Simulation summary

With r2SCAN, we obtain for a neutral Mn-on-Ni antisite in MnNiF6 [R-3] (32-atom cell) a mean outward shift of the defect site's first shell of neighbours of -0.009 Å and a largest shift of a host atom of 0.034 Å.